When MoN4Zr4 (I4/m) ((001) in-plane biaxial strain of +1.5%) is calculated with DFT-r2SCAN, the lattice constant a is 7.177 Å, the c-axis length is 4.566 Å, the volumetric mass density is 7.299 g/cc, the mean nearest-neighbour distance is 2.252 Å, the smallest first-neighbour distance of zirconium is 2.248 Å and the maximum first-shell Zr–neighbour separation r_max is 2.283 Å.
We ran MACE-MPA-0 (machine-learned potential) on Co3Ni2PdPt2 (Pmmm) (uniaxial [001] strain of +2.4%, laterally clamped) and found that its E_strained − E_unstrained is 6.664 meV/atom and its uniaxial stress (tension positive) is 6.722 GPa.